Calculated properties

[DFT-r2SCAN] diamond-cubic germanium, substitutional manganese atom (MnGe), neutral, 3 unpaired electrons: minimum principal value of the onsite force-constant tensor Φ_ii of the manganese atom = 8.3 eV/Å², on-site force constant of Mn along the intermediate principal axis = 8.3 eV/Å², on-site spring constant k_max of manganese in the direction of greatest stiffness = 10.4 eV/Å²